Relaxed structures from a DFT study of interstitial H in amorphous In-W-Zn oxide (In:W:Zn = 3:1:2)

They can include metastable forms and reference structures, such as a clean host or a free molecule. Learned potentials proposed many of the starting structures, and made any amorphous part.

A periodic cell (HIn30O95W10Zn20, charge +1), relaxed in HSE06:
156
Lattice="12.6122 0 0 0 12.6122 0 0 0 12.6122" pbc="T T T"
Zn 8.376 2.166 0.092
O 9.957 11.859 0.217
O 0.069 12.595 0.307
O 1.038 7.535 0.358
O 8.817 8.928 0.443
O 6.043 10.832 0.41
Zn 4.265 9.958 0.604
O 2.387 4.434 0.705
O 10.394 6.906 0.822
O 1.011 10.275 0.842
O 7.657 3.784 0.851
In 8.164 10.907 0.856
Zn 2.637 6.454 0.961
W 1.882 12.353 1.021
Zn 5.864 0.389 1.133
In 11.576 10.712 1.056
In 10.979 1.037 1.24
O 5.059 2.265 1.192
In 8.875 5.477 1.158
O 2.202 1.434 1.289
O 12.494 5.316 1.645
O 3.423 11.433 1.571
O 6.694 6.101 1.71
O 9.032 1.541 2.045
O 3.972 8.619 2.026
Zn 0.792 8.641 2.133
Zn 9.721 8.327 2.204
O 11.98 2.524 2.26
Zn 3.436 2.563 2.333
In 6.141 3.875 2.333
O 7.266 12.306 2.362
O 11.452 9.206 2.541
O 10.124 4.46 2.643
O 11.169 12.106 2.691
W 12.023 4.217 2.863
O 8.704 10.093 2.869
O 1.374 12.058 2.862
O 8.733 6.846 3.03
O 2.147 6.87 2.957
O 6.605 8.637 3.131
O 4.27 4.118 3.187
O 6.588 2.033 3.389
W 6.956 6.952 3.519
W 8.165 1.186 3.583
O 1.149 3.975 3.604
W 3.611 7.962 3.638
O 5.021 6.696 3.673
In 6.673 10.699 3.661
O 1.883 9.263 3.763
In 3.069 11.126 3.762
O 4.959 11.842 3.842
O 3.177 1.416 3.958
O 7.015 4.966 4.059
Zn 8.946 4.51 4.158
In 10.282 10.377 4.164
In 12.525 12.532 4.2
O 8.991 2.517 4.535
O 11.836 5.259 4.478
O 9.048 12.384 4.487
O 4.171 9.279 4.687
In 1.344 5.869 4.773
In 4.958 0.988 5.003
In 1.934 2.565 5.049
O 0.005 1.726 5.095
In 4.51 4.797 5.113
O 9.875 8.469 5.225
O 11.984 10.832 5.168
O 7.049 0.628 5.325
O 3.225 6.792 5.332
O 7.261 7.233 5.363
In 10.85 6.718 5.648
In 0.833 9.478 5.63
O 1.95 11.574 5.618
H 11.949 2.178 5.722
O 0.218 7.443 5.667
O 6.916 10.575 5.707
O 4.939 2.836 5.875
O 9.41 5.196 5.942
O 2.304 4.355 5.996
In 8.175 8.985 6.27
Zn 9.346 2.819 6.425
W 8.247 12.253 6.44
O 9.375 10.853 6.476
O 4.294 12.482 6.748
In 7.542 5.524 6.777
O 2.322 1.57 6.943
O 11.191 2.831 6.882
O 5.485 5.317 6.888
O 9.25 0.913 7.09
In 3.614 7.461 7.309
O 1.877 8.665 7.281
W 2.33 12.391 7.261
O 7.731 3.449 7.522
O 5.173 8.777 7.53
In 5.372 10.808 7.491
In 5.625 3.202 7.738
O 12.118 9.146 7.675
O 0.494 12.365 7.728
O 11.653 6.349 7.765
O 1.8 6.308 7.883
O 7.095 12.113 7.869
Zn 12.115 1.546 8.023
Zn 11.37 4.418 8.024
In 1.948 4.257 8.091
W 0.416 7.617 8.088
O 2.988 10.885 8.106
O 7.672 9.279 8.204
O 3.815 3.696 8.692
O 7.833 6.304 8.667
Zn 12.172 10.815 8.726
O 0.275 3.378 8.827
In 6.425 7.795 8.982
Zn 8.685 2.892 9.089
O 4.39 6.904 9.24
O 2.523 0.444 9.306
Zn 8.907 10.153 9.344
O 5.62 1.949 9.543
O 10.479 11.147 9.475
Zn 3.637 1.925 9.577
O 10.083 4.12 9.594
O 0.641 7.881 9.813
O 5.284 11.234 9.794
O 11.641 1.07 9.898
In 6.769 0.23 10.016
O 8.542 1.312 9.987
Zn 4.289 5.135 10.014
Zn 9.114 5.831 10.065
In 3.207 11.13 10.178
O 0.902 10.841 10.265
O 9.021 8.468 10.383
O 2.326 4.994 10.475
In 0.825 0.312 10.706
In 9.924 0.004 10.777
In 11.552 3.051 10.771
O 7.974 11.259 10.846
Zn 4.021 7.845 10.924
O 10.837 6.652 10.962
O 6.063 8.252 11.001
O 5.806 4.683 11.102
Zn 6.372 10.15 11.166
O 3.399 2.728 11.38
O 0.89 2.247 11.463
O 3.212 9.482 11.502
In 1.001 9.175 11.611
W 1.886 3.819 11.747
O 0.08 4.513 11.739
In 5.5 2.797 11.805
W 9.948 8.033 11.806
O 8.333 6.321 11.869
O 2.573 12.257 11.914
O 11.344 9.216 11.97
O 6.773 1.135 12.092
O 10.248 2.01 12.139
In 6.236 6.43 12.252
O 4.171 6.677 12.44
Zn 12.201 6.264 12.487

A periodic cell (HIn30O95W10Zn20, charge +1), relaxed in r2SCAN:
156
Lattice="12.6122 0 0 0 12.6122 0 0 0 12.6122" pbc="T T T"
Zn 8.4 2.106 0.071
Zn 12.234 6.264 0.086
O 8.815 8.918 0.204
O 10.007 11.893 0.168
O 0.108 0.007 0.33
O 6.002 10.92 0.402
O 1.069 7.54 0.487
O 7.469 3.747 0.565
Zn 4.255 9.994 0.632
In 8.167 10.912 0.616
O 10.284 6.902 0.796
In 8.858 5.379 0.879
O 1.066 10.302 0.917
Zn 5.771 0.326 1.044
O 2.393 4.39 0.998
Zn 2.666 6.423 1.011
In 11.6 10.72 0.996
W 1.936 12.393 1.065
In 10.997 1.031 1.249
O 5.092 2.228 1.235
O 2.206 1.502 1.325
O 3.507 11.502 1.623
O 6.953 6.059 1.802
O 8.995 1.425 1.927
O 12.273 5.572 2.02
Zn 9.615 8.385 2.002
O 4.025 8.646 2.024
O 12.016 2.592 2.175
In 6.146 3.942 2.231
O 9.854 4.198 2.242
Zn 0.791 8.651 2.192
Zn 3.477 2.595 2.35
O 7.138 12.393 2.429
O 11.403 9.19 2.473
O 8.661 10.177 2.604
O 11.227 12.099 2.715
W 11.68 4.202 2.896
O 2.265 6.808 2.932
O 1.435 12.08 2.893
O 4.344 4.174 3.181
O 6.733 8.661 3.152
O 8.957 6.971 3.312
O 6.828 2.346 3.41
W 8.119 1.111 3.503
W 7.109 7.004 3.642
W 3.72 7.913 3.634
O 5.174 6.706 3.667
In 6.643 10.736 3.673
O 1.884 9.205 3.807
In 3.055 11.04 3.822
O 3.148 1.621 4.045
O 0.616 4.092 3.996
Zn 8.887 4.169 4.025
In 10.25 10.47 3.952
O 4.896 11.869 3.98
In 0.003 12.424 4.309
O 9.299 2.304 4.393
O 7.239 5.047 4.373
O 10.764 4.796 4.498
O 8.995 12.248 4.509
In 1.414 5.896 4.716
O 4.249 9.259 4.682
In 10.517 6.879 4.966
In 1.652 2.507 5.093
O 12.544 7.27 5.122
O 6.992 0.659 5.195
In 4.866 1.012 5.15
O 12.386 1.596 5.234
In 4.466 4.678 5.166
O 9.806 8.788 5.219
O 11.918 10.721 5.17
O 3.259 6.757 5.254
O 7.258 7.378 5.467
In 0.636 9.252 5.607
O 1.886 11.757 5.587
Zn 10.613 2.21 5.733
O 6.912 10.621 5.732
O 2.362 4.316 5.907
O 5.031 2.844 6.049
In 8.192 9.101 6.44
W 8.223 12.347 6.435
O 9.546 5.993 6.63
In 7.409 5.505 6.716
O 9.285 10.969 6.843
O 9.265 1.062 6.906
O 5.275 5.539 6.883
O 4.207 12.492 6.871
O 2.166 1.697 7.049
O 1.908 8.407 7.031
In 3.758 7.25 7.268
W 2.243 12.426 7.298
O 10.833 2.951 7.421
H 9.63 6.541 7.425
O 5.085 8.808 7.549
In 5.438 10.825 7.518
O 7.616 3.643 7.657
O 12.305 9.107 7.778
O 0.406 12.426 7.785
O 6.986 12.375 7.81
In 5.647 3.211 7.968
In 1.985 4.093 7.981
O 1.947 6.194 7.974
Zn 12.209 1.672 8.092
O 11.906 6.415 8.114
O 2.706 10.864 8.12
Zn 11.325 4.62 8.231
W 0.644 7.585 8.293
O 7.487 9.512 8.333
Zn 9.106 2.669 8.479
O 7.677 6.409 8.606
O 3.792 3.714 8.838
Zn 12.192 10.81 8.77
O 0.289 3.465 8.877
In 6.328 7.88 9.03
O 4.356 6.945 9.344
O 2.517 0.475 9.352
Zn 8.92 10.201 9.408
O 10.517 11.157 9.555
O 5.556 1.953 9.718
O 10.03 4.17 9.724
O 5.249 11.269 9.746
O 8.604 1.363 9.806
Zn 3.576 1.951 9.783
O 11.674 1.16 9.94
Zn 8.69 5.515 9.947
In 6.823 0.297 10.002
O 1.063 7.935 9.977
Zn 4.174 5.19 10.124
O 9.299 8.382 10.095
In 3.169 11.144 10.176
O 0.903 10.869 10.34
In 9.97 0.126 10.741
In 0.811 0.336 10.762
In 11.561 3.154 10.841
O 2.302 5.088 10.801
O 7.942 11.257 10.906
Zn 3.969 7.862 11
O 5.805 4.77 11.058
O 11.119 6.652 11.066
O 6.048 8.318 11.08
Zn 6.258 10.221 11.131
O 0.944 2.291 11.446
O 3.457 2.796 11.561
W 10.055 7.988 11.642
O 3.248 9.531 11.566
O 8.326 6.333 11.682
In 1.047 9.193 11.711
In 5.635 2.86 11.834
O 11.412 9.227 11.949
W 1.909 3.816 11.981
O 2.627 12.295 11.953
O 6.82 1.082 12.087
O 10.261 2.028 12.147
O 0.055 4.452 12.097
In 6.25 6.488 12.247
O 4.206 6.692 12.531

A periodic cell (HIn30O95W10Zn20, charge +1), relaxed in HSE06:
156
Lattice="12.6122 0 0 0 12.6122 0 0 0 12.6122" pbc="T T T"
Zn 8.402 2.124 0.086
Zn 12.244 6.256 0.08
O 10.013 11.886 0.144
O 8.824 8.9 0.214
O 0.115 0.014 0.354
O 6.025 10.922 0.411
O 1.07 7.549 0.482
O 7.47 3.763 0.551
Zn 4.265 9.983 0.64
In 8.185 10.879 0.562
O 10.284 6.891 0.787
O 2.403 4.4 0.94
In 8.836 5.397 0.913
O 1.046 10.307 0.903
Zn 5.804 0.342 1.019
Zn 2.677 6.435 0.998
In 11.593 10.728 0.978
W 1.936 12.373 1.076
O 5.099 2.248 1.221
In 10.995 1.028 1.257
O 2.225 1.461 1.353
O 3.487 11.469 1.631
O 6.944 6.047 1.833
O 8.994 1.382 1.93
O 12.266 5.539 2.01
Zn 9.607 8.387 2.001
O 4.029 8.649 2.058
O 11.971 2.598 2.203
In 6.12 3.963 2.184
Zn 0.77 8.669 2.175
O 9.839 4.211 2.25
Zn 3.505 2.563 2.379
O 11.373 9.215 2.446
O 7.061 12.48 2.496
O 8.621 10.243 2.577
O 11.23 12.097 2.705
W 11.657 4.206 2.91
O 2.288 6.774 2.936
O 1.442 12.05 2.904
O 4.363 4.163 3.199
O 6.734 8.673 3.201
O 8.934 6.997 3.306
O 6.938 2.474 3.396
W 8.113 1.145 3.506
W 3.712 7.889 3.641
O 5.18 6.715 3.671
W 7.103 7.021 3.683
In 6.647 10.765 3.661
O 1.866 9.176 3.791
In 3.043 10.994 3.825
In 10.228 10.498 3.921
O 0.584 4.088 4.018
Zn 8.868 4.152 4.037
O 4.867 11.823 4.024
O 3.145 1.631 4.078
In 0.006 12.4 4.295
O 9.34 2.292 4.391
O 10.749 4.834 4.486
O 7.287 5.116 4.463
O 8.972 12.267 4.503
In 1.403 5.885 4.707
O 4.197 9.21 4.716
In 10.498 6.901 4.965
In 1.639 2.5 5.114
O 12.53 7.258 5.091
O 11.919 10.696 5.124
O 6.974 0.706 5.179
In 4.83 0.97 5.184
O 12.403 1.559 5.221
In 4.452 4.646 5.182
O 9.791 8.817 5.179
O 3.245 6.727 5.254
O 7.246 7.428 5.486
In 0.618 9.226 5.581
O 1.885 11.711 5.606
Zn 10.636 2.174 5.748
O 6.912 10.654 5.719
O 2.34 4.303 5.918
O 5.028 2.817 6.05
In 8.198 9.143 6.41
W 8.195 12.365 6.415
O 9.526 6.055 6.628
In 7.403 5.522 6.732
O 9.274 11.014 6.818
O 9.21 1.083 6.895
O 5.272 5.548 6.856
O 4.194 12.463 6.89
O 2.175 1.637 7.031
O 1.887 8.402 7.009
In 3.769 7.271 7.245
W 2.221 12.392 7.298
O 10.853 2.923 7.437
H 9.652 6.567 7.435
In 5.429 10.831 7.522
O 5.082 8.825 7.566
O 7.611 3.662 7.673
O 12.3 9.089 7.783
O 0.407 12.408 7.795
O 6.968 12.373 7.795
In 5.665 3.178 7.948
In 2.003 4.149 7.996
O 1.978 6.226 7.98
Zn 12.241 1.671 8.123
O 11.95 6.395 8.094
O 2.7 10.856 8.142
Zn 11.354 4.594 8.261
W 0.651 7.59 8.288
O 7.518 9.488 8.309
Zn 9.108 2.672 8.479
O 7.659 6.39 8.629
O 3.812 3.704 8.801
Zn 12.192 10.796 8.793
O 0.333 3.458 8.869
In 6.342 7.886 9.016
O 4.377 6.951 9.323
O 2.507 0.465 9.362
Zn 8.922 10.19 9.418
O 10.512 11.16 9.559
Zn 3.586 1.942 9.748
O 5.567 1.945 9.698
O 10.05 4.161 9.741
O 8.617 1.34 9.798
O 5.244 11.283 9.75
In 6.834 0.298 9.992
O 11.697 1.16 9.97
Zn 8.699 5.512 9.966
O 1.06 7.949 9.964
Zn 4.207 5.187 10.075
O 9.297 8.374 10.128
In 3.168 11.152 10.181
O 0.9 10.876 10.363
In 9.985 0.128 10.732
In 0.829 0.339 10.785
O 2.323 5.072 10.757
In 11.56 3.14 10.869
O 7.93 11.251 10.903
Zn 3.987 7.866 10.98
O 5.789 4.767 11.081
O 11.11 6.648 11.059
O 6.061 8.318 11.059
Zn 6.237 10.228 11.125
O 0.952 2.29 11.468
O 3.457 2.789 11.532
O 3.256 9.534 11.555
O 8.318 6.324 11.705
W 10.067 7.973 11.655
In 1.056 9.195 11.707
In 5.625 2.858 11.816
W 1.924 3.82 11.941
O 11.412 9.208 11.951
O 2.623 12.28 11.973
O 6.819 1.105 12.065
O 0.078 4.459 12.052
O 10.265 2.018 12.159
In 6.253 6.49 12.232
O 4.229 6.732 12.537

A periodic cell (HIn30O95W10Zn20, charge -1), relaxed in r2SCAN:
156
Lattice="12.6122 0 0 0 12.6122 0 0 0 12.6122" pbc="T T T"
Zn 12.186 6.24 0.017
Zn 8.409 2.028 0.167
O 1.009 7.533 0.329
O 8.807 8.84 0.301
O 9.99 11.794 0.288
O 0.075 12.595 0.331
O 5.979 10.855 0.431
Zn 4.194 10.002 0.581
O 7.602 3.675 0.729
O 10.306 6.79 0.702
O 2.372 4.507 0.782
In 8.15 10.808 0.806
Zn 2.651 6.529 0.9
O 1.038 10.269 0.88
In 8.781 5.41 1.043
In 11.581 10.612 1.054
W 1.875 12.405 1.054
Zn 5.847 0.247 1.164
O 2.189 1.513 1.303
O 5.091 2.132 1.267
In 10.988 0.914 1.358
O 6.669 6.006 1.582
O 3.461 11.513 1.603
O 3.769 8.595 1.829
O 12.272 5.569 2.005
Zn 9.7 8.263 2.033
O 9.042 1.432 2.056
Zn 0.829 8.564 2.129
O 11.933 2.58 2.152
In 6.148 3.853 2.273
Zn 3.48 2.471 2.382
O 11.456 9.07 2.511
O 7.28 12.244 2.454
O 9.888 4.374 2.594
O 6.523 8.661 2.747
O 2.083 6.941 2.813
O 8.706 9.994 2.803
O 11.239 11.971 2.783
W 11.769 4.188 2.934
O 8.684 6.846 2.939
O 1.385 12.16 2.888
O 4.259 4.087 3.123
W 6.913 7.039 3.382
O 6.72 2.119 3.468
O 4.942 6.715 3.539
W 3.63 8.02 3.544
W 8.188 1.086 3.639
O 0.992 3.984 3.627
In 6.599 10.613 3.723
O 1.91 9.38 3.758
In 3.109 11.235 3.799
O 4.998 11.981 3.937
O 6.896 4.986 4.022
O 3.262 1.523 4.109
In 10.288 10.216 4.111
Zn 8.759 4.348 4.245
O 4.379 9.414 4.395
In 12.566 12.393 4.382
O 9.203 2.383 4.531
In 1.449 5.82 4.553
O 9.127 12.237 4.561
O 11.375 4.558 4.745
In 1.733 2.518 5.018
In 4.627 4.588 5.065
O 7.12 7.464 5.115
In 5.038 1.071 5.201
O 12.44 1.648 5.192
O 2.984 7.143 5.171
O 0.019 7.188 5.22
O 11.963 10.638 5.245
O 7.122 0.583 5.319
O 9.842 8.447 5.321
In 0.747 9.166 5.499
Zn 10.808 2.686 5.583
O 1.91 11.817 5.566
In 10.694 6.591 5.725
O 2.483 4.351 5.815
O 6.994 10.537 5.754
O 9.11 5.269 5.911
O 5.319 2.913 6.127
In 8.191 8.96 6.542
W 8.401 12.244 6.488
O 5.177 5.836 6.581
In 7.271 5.767 6.703
O 9.358 10.756 6.843
O 4.273 12.516 6.876
O 9.573 0.801 7.017
O 2.25 1.732 7.004
In 3.688 7.325 7.192
O 1.828 8.54 7.181
W 2.297 12.469 7.273
O 10.789 2.953 7.433
O 4.992 8.893 7.517
H 7.713 2.561 7.626
In 5.555 10.878 7.576
O 0.437 12.453 7.749
O 1.843 6.207 7.841
O 11.699 6.354 7.77
O 7.966 7.338 7.805
O 12.135 9.051 7.8
O 7.147 12.412 7.84
In 2.111 4.107 7.919
Zn 12.192 1.665 8.042
In 6.002 3.156 8.102
O 2.737 10.916 8.108
W 0.502 7.555 8.191
Zn 11.355 4.557 8.391
Zn 9.191 2.421 8.461
O 7.278 9.816 8.473
O 7.078 4.887 8.642
O 0.378 3.428 8.735
O 3.968 3.704 8.709
Zn 12.155 10.834 8.69
In 6.341 7.971 8.934
O 4.411 6.909 9.233
O 2.525 0.516 9.326
Zn 8.864 10.236 9.432
O 10.507 11.122 9.566
Zn 3.635 1.986 9.658
O 5.599 1.9 9.799
O 10.002 4.038 9.781
O 5.256 11.339 9.825
O 11.64 1.128 9.919
O 8.656 1.308 9.931
O 0.874 7.825 9.891
Zn 4.311 5.149 10.046
In 6.871 0.253 10.081
Zn 8.364 5.091 10.057
O 9.091 8.422 10.165
In 3.179 11.18 10.162
O 0.872 10.871 10.268
O 2.326 4.991 10.532
In 0.812 0.346 10.707
Zn 3.952 7.892 10.845
In 9.986 0.018 10.856
In 11.479 3.046 10.939
O 11.073 6.692 10.911
O 6.037 8.301 10.999
O 7.984 11.253 11.029
O 5.79 4.656 11.189
Zn 6.308 10.201 11.151
O 0.88 2.277 11.459
O 3.411 2.741 11.49
O 3.191 9.522 11.471
O 8.3 6.222 11.647
W 9.975 7.921 11.606
In 0.968 9.195 11.62
W 1.898 3.839 11.822
In 5.566 2.743 11.891
O 0.038 4.488 11.94
O 11.33 9.184 11.936
O 2.565 12.287 11.934
O 6.837 1.039 12.171
O 10.265 1.888 12.235
In 6.187 6.485 12.193
O 4.117 6.677 12.315

A periodic cell (HIn30O95W10Zn20, charge -1), relaxed in HSE06:
156
Lattice="12.6122 0 0 0 12.6122 0 0 0 12.6122" pbc="T T T"
Zn 12.188 6.241 0.019
Zn 8.401 2.059 0.193
O 1.013 7.543 0.324
O 8.818 8.855 0.288
O 9.992 11.789 0.289
O 5.996 10.856 0.429
O 0.081 12.609 0.365
Zn 4.202 10.003 0.579
O 2.365 4.508 0.744
O 10.303 6.795 0.688
O 7.615 3.71 0.754
In 8.156 10.804 0.816
Zn 2.661 6.533 0.877
O 1.02 10.281 0.87
Zn 5.881 0.27 1.143
In 8.771 5.444 1.051
In 11.575 10.617 1.058
W 1.874 12.393 1.068
O 2.21 1.48 1.333
O 5.106 2.16 1.254
In 10.98 0.907 1.372
O 6.671 6.048 1.568
O 3.443 11.488 1.611
O 3.778 8.586 1.83
O 12.267 5.548 2.013
Zn 9.702 8.274 2.02
O 9.034 1.402 2.064
Zn 0.826 8.565 2.108
O 11.899 2.584 2.166
In 6.157 3.88 2.272
Zn 3.519 2.457 2.405
O 11.455 9.08 2.504
O 7.26 12.243 2.46
O 9.883 4.395 2.583
O 2.11 6.914 2.805
O 6.532 8.68 2.793
O 8.721 10.01 2.793
O 11.245 11.97 2.787
W 11.746 4.184 2.94
O 8.677 6.868 2.93
O 1.399 12.137 2.905
O 4.286 4.094 3.139
O 6.743 2.133 3.447
W 6.917 7.05 3.388
O 4.954 6.729 3.526
W 3.629 7.999 3.528
W 8.179 1.095 3.644
O 0.958 3.978 3.662
O 1.9 9.348 3.729
In 6.599 10.638 3.73
In 3.102 11.191 3.798
O 6.916 5.004 3.993
O 4.969 11.954 3.979
O 3.277 1.563 4.143
In 10.285 10.209 4.107
Zn 8.774 4.36 4.256
O 4.341 9.385 4.397
In 12.575 12.365 4.376
O 9.197 2.373 4.528
In 1.465 5.804 4.535
O 9.101 12.234 4.555
O 11.329 4.526 4.736
In 1.722 2.508 5.036
In 4.627 4.537 5.089
O 7.129 7.455 5.111
In 5.007 1.034 5.249
O 12.451 1.613 5.173
O 2.976 7.134 5.161
O 12.61 7.152 5.155
O 11.975 10.604 5.218
O 7.098 0.575 5.296
O 9.847 8.452 5.342
In 0.731 9.111 5.436
Zn 10.814 2.637 5.596
O 1.922 11.786 5.58
In 10.693 6.593 5.729
O 6.999 10.531 5.747
O 2.484 4.338 5.817
O 9.101 5.302 5.921
O 5.331 2.884 6.144
In 8.192 8.967 6.543
W 8.377 12.238 6.472
O 5.181 5.833 6.555
In 7.266 5.78 6.717
O 9.34 10.769 6.84
O 4.264 12.487 6.905
O 9.534 0.804 6.976
O 2.263 1.678 6.99
O 1.774 8.543 7.14
In 3.688 7.336 7.167
W 2.275 12.438 7.276
O 10.81 2.927 7.447
O 4.96 8.911 7.522
H 7.708 2.537 7.618
In 5.548 10.884 7.592
O 1.87 6.24 7.834
O 11.741 6.346 7.757
O 7.92 7.363 7.805
O 0.437 12.442 7.755
O 7.133 12.418 7.82
In 2.135 4.166 7.92
O 12.105 9.031 7.872
Zn 12.228 1.673 8.08
In 6.02 3.146 8.107
O 2.722 10.911 8.133
W 0.504 7.574 8.202
Zn 11.388 4.539 8.399
Zn 9.203 2.411 8.463
O 7.265 9.829 8.468
O 7.111 4.861 8.627
O 0.427 3.433 8.701
O 3.977 3.709 8.692
Zn 12.146 10.837 8.729
In 6.311 8.004 8.925
O 4.42 6.916 9.212
O 2.512 0.511 9.338
Zn 8.852 10.248 9.444
Zn 3.631 1.987 9.628
O 10.491 11.148 9.576
O 5.596 1.9 9.791
O 10.035 4.038 9.795
O 5.251 11.354 9.834
O 8.663 1.298 9.928
O 0.914 7.838 9.886
O 11.656 1.134 9.954
Zn 4.326 5.156 10.031
In 6.875 0.267 10.078
Zn 8.393 5.099 10.052
O 9.117 8.434 10.168
In 3.179 11.196 10.171
O 0.864 10.888 10.298
O 2.323 4.988 10.513
In 0.823 0.355 10.735
Zn 3.953 7.897 10.832
In 9.98 0.025 10.867
O 11.078 6.717 10.908
In 11.464 3.034 10.979
O 6.039 8.305 10.986
O 7.975 11.277 11.026
Zn 6.31 10.211 11.15
O 5.787 4.654 11.195
O 0.879 2.285 11.475
O 3.397 2.747 11.467
O 3.192 9.533 11.46
O 8.3 6.231 11.642
W 9.984 7.93 11.606
In 0.971 9.206 11.621
W 1.893 3.846 11.796
In 5.537 2.748 11.877
O 0.04 4.492 11.912
O 11.333 9.183 11.943
O 2.56 12.283 11.956
O 6.834 1.079 12.154
In 6.191 6.487 12.178
O 10.256 1.879 12.253
O 4.128 6.679 12.292

A periodic cell (HIn30O95W10Zn20, charge -1), relaxed in r2SCAN:
156
Lattice="12.6122 0 0 0 12.6122 0 0 0 12.6122" pbc="T T T"
Zn 8.391 2.07 0.084
O 0.047 0.048 0.246
Zn 12.142 6.193 0.159
O 9.956 11.803 0.209
O 1.038 7.487 0.319
O 5.963 10.876 0.391
O 7.419 3.71 0.517
Zn 4.147 10.089 0.522
In 8.148 10.752 0.761
Zn 2.616 6.398 0.919
O 10.2 6.882 0.901
O 0.874 10.279 0.896
O 2.394 4.366 1.011
In 8.823 5.309 0.953
W 1.794 12.466 0.992
Zn 5.845 0.257 1.142
O 2.192 1.558 1.209
In 11.387 10.494 1.249
In 10.929 0.921 1.278
O 5.129 2.171 1.284
O 10.354 4.026 1.527
O 3.351 11.51 1.569
O 6.971 6.136 1.786
O 3.91 8.731 1.896
O 8.891 1.317 1.977
O 12.42 5.634 2.109
Zn 0.924 8.564 2.103
O 12.16 2.272 2.296
Zn 3.486 2.651 2.297
O 9.409 9.877 2.276
In 6.32 3.821 2.389
Zn 10.112 8.008 2.401
O 7.257 11.994 2.513
W 11.798 4.041 2.642
H 8.323 4.029 2.813
O 2.219 6.987 2.792
O 11.151 12.043 2.807
O 1.304 12.21 2.83
O 11.765 8.969 2.863
O 4.423 4.201 3.145
O 7.064 8.76 3.267
O 6.651 1.974 3.448
O 8.957 6.699 3.442
O 5.178 6.974 3.485
W 3.722 8.065 3.547
W 8.121 0.943 3.601
O 0.933 3.974 3.654
W 7.153 6.998 3.667
In 2.967 11.246 3.741
O 1.976 9.339 3.845
O 4.816 12.074 3.842
In 6.274 10.64 3.897
O 3.196 1.651 3.99
In 10.245 10.347 4.145
O 10.934 4.296 4.238
Zn 8.826 4.375 4.308
In 12.527 12.496 4.335
O 6.787 5.162 4.432
In 1.458 5.822 4.42
O 9.171 2.151 4.481
O 4.428 9.47 4.466
O 8.966 12.048 4.615
In 1.686 2.531 4.995
In 4.911 1.108 5.121
In 4.557 4.72 5.13
O 3.207 6.901 5.12
O 12.585 7.097 5.162
O 6.989 0.51 5.3
O 11.933 10.761 5.271
O 12.419 1.644 5.352
O 9.82 8.603 5.386
In 0.567 9.149 5.414
Zn 10.738 2.613 5.499
O 7.224 7.374 5.523
O 1.871 11.944 5.516
In 10.619 6.703 5.637
O 2.398 4.367 5.825
O 6.817 10.544 5.88
O 9.252 5.255 6.003
O 5.095 2.9 6.082
In 8.123 9.009 6.547
W 8.198 12.247 6.553
In 7.306 5.485 6.775
O 4.213 12.534 6.831
O 5.149 5.618 6.923
O 9.248 10.83 6.933
O 2.205 1.761 7.021
O 1.779 8.419 7.028
O 9.214 0.94 7.067
In 3.605 7.224 7.238
O 10.715 2.937 7.337
W 2.251 12.493 7.256
O 4.953 8.778 7.538
O 12.133 9.075 7.626
In 5.35 10.803 7.597
O 11.595 6.407 7.724
O 0.404 12.435 7.748
O 7.506 3.662 7.838
In 1.966 4.035 7.871
O 1.737 6.159 7.928
O 6.947 12.296 7.914
Zn 12.084 1.654 7.984
O 2.734 10.895 8.031
In 5.568 3.143 8.067
W 0.434 7.549 8.136
Zn 11.273 4.566 8.229
O 7.383 9.442 8.43
Zn 9.042 2.602 8.46
O 7.701 6.467 8.573
Zn 12.103 10.803 8.625
O 0.236 3.456 8.75
O 3.709 3.691 8.88
In 6.182 7.796 8.995
O 2.479 0.461 9.315
O 4.192 6.917 9.338
Zn 8.89 10.122 9.441
O 10.494 11.113 9.556
O 10.018 4.115 9.718
O 5.477 1.886 9.79
O 0.692 7.896 9.838
O 5.177 11.208 9.796
O 11.585 1.149 9.87
O 8.556 1.349 9.863
Zn 3.495 1.927 9.867
Zn 8.723 5.524 9.905
O 9.475 8.313 9.989
In 6.782 0.257 10.071
In 3.085 11.1 10.13
Zn 4.096 5.175 10.18
O 0.821 10.815 10.23
In 0.713 0.289 10.658
In 9.908 0.05 10.776
In 11.503 3.094 10.872
O 2.209 5.054 10.851
O 7.926 11.226 10.876
O 5.755 4.745 11.047
Zn 3.907 7.854 11.025
O 5.96 8.253 11.046
Zn 6.301 10.142 11.143
O 10.979 6.502 11.184
O 0.964 2.274 11.265
O 3.095 9.498 11.518
O 3.457 2.788 11.613
O 8.314 6.263 11.681
W 9.887 7.908 11.666
In 0.851 9.19 11.658
In 5.637 2.847 11.907
O 2.512 12.26 11.892
W 1.874 3.758 12.009
O 6.807 1.032 12.143
O 10.235 1.896 12.147
O 11.251 9.113 12.115
O 0.006 4.307 12.23
In 6.242 6.456 12.27
O 4.182 6.633 12.494
O 8.513 8.827 12.549
